{"compound": "glassy Ta₀.₄₅Al₀.₃₇Hf₀.₁₈O₂.₀₄", "method": "r2SCAN meta-GGA", "remark": "a learned potential made the glass", "zero-frequency dielectric constant": 14.6}